r²SCAN run on amorphous InGaZnO4 of low density (4.75 g/cm³), In atom (bonded to 5 O and 1 H; to 6 O without the defect; 2.34 Å from the defect) at an O vacancy holding one H (charge +1; as H on metal; the missing O was bonded to 1 In, 2 Ga and 1 Zn; nearest metals Ga at 1.9 Å, Ga at 2.2 Å, In at 2.3 Å, Zn at 2.5 Å and Ga at 3.0 Å) (remark: such values missed their lab check, which had only other elements; a learned potential made the glass; the sign means little, as η is near 1) finished: nuclear quadrupole interaction constant C_Q(¹¹⁵In) = 201 MHz, ηQ = 0.95